Simulation summary

With GW (G₀W₀@r²SCAN), we obtain for SnSi2N4 (Cc) a calculated largest eigenvalue gap in the neighborhood of the Fermi level of 3.851 eV and a calculated HOMO-LUMO gap of 3.851 eV.